Simulation summary

At the r2SCAN's bands fitted to HSE06's (with spin-orbit coupling) level, Cd2SbAs (space group Pca21) (temperature: 600, bands: hse06, carriers: holes, doping: 19) shows an input bandgap (HSE06+SOC) of 0.39 eV.
At the r2SCAN's bands fitted to HSE06's (with spin-orbit coupling) level, triclinic CuLiAsP3 (space group P-1, no. 2) (temperature: 600, bands: hse06, carriers: holes, doping: 19) shows an input bandgap (HSE06+SOC) of 0.93 eV.